First-principles data

Compound; Symmetry; System; Theory; Remark; Mean electron mass [m_e]
AlBN2; P-4m2; +1.5% biaxial strain in the (110) plane; GLLB-SC; -; 0.45
C₃H₃BrO₂; Cmc2₁; at 2 GPa; rVV10; doubtful; 2.54
AgCd₂GaS₄; Pmn2₁; -; GLLB-SC; -; 0.17
AgBr₅Mg₂; Cmcm; -; LDA; -; 0.26
O₉Si₄Sn; C2; at 3 GPa; r²SCAN+rVV10; doubtful; 1.39
tellurium dioxide; C2/c; -; PBEsol; -; 0.47
F₆InTl; R3̄; on the lattice of BiTlF6; HSE06; -; 0.49
LaLuMgO₄; Aem2; at 2 GPa; SCAN; -; 1.18